{"formula": "Zn substituting for Zr in amorphous Zr41Si11N48", "case": "mean across local environments, one per site", "xc": "r2SCAN", "remark": "not checked against measurements; a learned potential made the glass; some hops don't start from their lowest state; some hops differ from the host atom's; only 2 sites gave a value; sites were chosen for an easy hop of the host's atom", "E_bind to an adjacent Zr vacancy (> 0 for attraction) [eV]": -0.70}
{"formula": "Pt on Zr's site in amorphous Zr41Si11N48", "case": "mean over sites", "xc": "r2SCAN", "remark": "not checked against measurements; a learned potential made the glass; some hops differ from the host atom's; only 1 site gave a value; sites were chosen for an easy hop of the host's atom", "E_bind to an adjacent Zr vacancy (> 0 for attraction) [eV]": -1.03, "ΔQ relative to Zr self-diffusion (ΔEm − Eb, vacancy mechanism, Eb > 0 for attraction) [eV]": -0.80}
{"formula": "Re on Zr's site in amorphous Zr41Si11N48", "case": "mean over sites", "xc": "r2SCAN", "remark": "not checked against measurements; a learned potential made the glass; some hops don't start from their lowest state; sites were chosen for an easy hop of the host's atom", "E_bind to an adjacent Zr vacancy (> 0 for attraction) [eV]": -0.27, "hopping barrier to a neighbouring vacant Zr site [eV]": 1.77, "ΔQ relative to Zr self-diffusion (ΔEm − Eb, vacancy mechanism, Eb > 0 for attraction) [eV]": -0.32}